DFT results

According to PBE, ordered Ta0.5Nb1.5O5 (Cm, No. 8) (remark: doubtful: it includes the strain energy of another functional's geometry) has an energy relative to the composition-weighted average of Ta2O5 and Nb2O5 in their Cmmm forms of -0.565 meV/atom.